Simulation summary

According to r²SCAN+rVV10, Ba2Bi2Se5 (P-3m1) has a conduction-band effective mass parallel to the ab plane of 0.25 m₀ and a me* along c of 1.1 m₀.
According to r²SCAN+rVV10, C12H26S2 (P-1) has an electron m* at 14° relative to the a axis of 1.1 m₀ and an effective electron mass at 15° to the b* axis of 2.1 m₀.
At the DFT-r2SCAN level, FeCr2Se4 (C2/m) shows an electron effective mass along the b axis of 5.3 m₀, an effective electron mass at 8° to the a* axis of 18 m₀ and an electron effective mass along a direction 8° from [001] of 33 m₀.
According to r²SCAN+U, Rb4CuCo2O7 (P-1) has a conduction-band effective mass along the [01−1] axis of 20 m₀ and an electron effective mass at 2° from [011] of 41 m₀.
At the r²SCAN+rVV10 level, Cs2Ag2ThS4 (C2/m) shows an electron effective mass along a direction 11° from [001] of 0.56 m₀, an electron effective mass along the b axis of 0.57 m₀ and an effective electron mass at 11° to the a* axis of 2.2 m₀.
According to r²SCAN+rVV10, CsAuS3 (C2/c) has an electron m* at 7° relative to the a axis of 0.74 m₀, an electron mass 7° off the ab-plane normal of 0.87 m₀ and an electron effective mass along the b axis of 1.3 m₀.
At the r²SCAN+rVV10 level, Cs3NaPt2(CN)8·3H2O (C2/c) shows an electron effective mass along the b axis of 0.28 m₀, a conduction-band effective mass along the [10−1] axis of 4.1 m₀ and an electron effective mass at 4° from [101] of 9.6 m₀.
According to r²SCAN+rVV10, ZnN6O14 (Fdd2) has an electron effective mass me* along the a direction of 25 m₀.
According to r²SCAN+rVV10, C18H12N4O4 (P-1) has an electron effective mass at 14° from the b axis of 6.0 m₀, an electron mass 15° off the ab-plane normal of 9.1 m₀ and an effective electron mass at 5° to the a* axis of 11 m₀.
At the DFT-r2SCAN level, CuHg2GaS4 (I-4) shows a conduction-band effective mass parallel to the ab plane of 0.056 m₀ and a me* along c of 0.070 m₀.
According to DFT-r2SCAN, LiMg4Fe2H13 (P63/mmc) has a conduction-band effective mass parallel to the ab plane of 0.97 m₀ and a me* along c of 1.3 m₀.
At the r²SCAN+rVV10 level, C18H24CuN2O12 (P-1) shows an electron effective mass at 10° from [110] of 2.1 m₀ and an electron effective mass at 27° from [1−10] of 13 m₀.
According to r²SCAN+rVV10, C4H8Li2N8O10 (P-1) has an electron effective mass me* along the a direction of 2.4 m₀.
According to DFT-r2SCAN, Sm2O2Se (P-3m1) has a conduction-band effective mass parallel to the ab plane of 0.56 m₀ and a me* along c of 0.80 m₀.
According to DFT-r2SCAN, Na3Bi2NpS6 (C2/m) has an electron m* at 2° relative to the a axis of 0.57 m₀, an electron effective mass along the b axis of 0.58 m₀ and an electron mass 2° off the ab-plane normal of 22 m₀.
At the r²SCAN+rVV10 level, C16H19NO2 (P21) shows an electron effective mass along the b axis of 2.4 m₀, an electron m* at 7° relative to the a axis of 4.7 m₀ and an electron mass 7° off the ab-plane normal of 24 m₀.
According to DFT-r2SCAN, CaEu2(BO3)2 (C2/m) has an electron mass 4° off the ab-plane normal of 0.60 m₀, an electron m* at 4° relative to the a axis of 0.79 m₀ and an electron effective mass along the b axis of 0.94 m₀.
According to r²SCAN+U, Fe2B2O5 (P1) has an electron m* at 3° relative to the a axis of 1.4 m₀, an electron effective mass along a direction 11° from [001] of 7.7 m₀ and an effective electron mass at 11° to the b* axis of 12 m₀.
According to DFT-r2SCAN, Ba2Al3O6F (P-1) has an electron effective mass at 13° from [01−1] of 0.45 m₀, an electron effective mass at 14° from [011] of 0.47 m₀ and an electron m* at 15° relative to the a axis of 0.50 m₀.
According to DFT-r2SCAN, Ca4CmO(BO3)3 (Cm) has an electron effective mass along a direction 6° from [001] of 2.1 m₀, an electron effective mass along the b axis of 3.2 m₀ and an effective electron mass at 6° to the a* axis of 3.8 m₀.
According to r²SCAN+rVV10, C7H5BrO3 (P-1) has an electron effective mass along a direction 19° from [001] of 1.9 m₀, an electron effective mass at 12° from the b axis of 4.2 m₀ and an effective electron mass at 2° to the a* axis of 38 m₀.
At the r²SCAN+rVV10 level, BiSeI (P21/m) shows an electron effective mass along the b axis of 0.19 m₀, an electron m* at 8° relative to the a axis of 0.22 m₀ and an electron mass 8° off the ab-plane normal of 1.1 m₀.
According to DFT-r2SCAN, WMoO6 (P21/c) has an effective electron mass along c* of 0.27 m₀, an electron effective mass along the b axis of 0.31 m₀ and an electron effective mass me* along the a direction of 0.33 m₀.
At the r²SCAN+rVV10 level, C4HN5 (P21/c) shows an effective electron mass at 10° to the a* axis of 1.6 m₀, an electron effective mass along the b axis of 2.7 m₀ and an electron effective mass along a direction 10° from [001] of 7.4 m₀.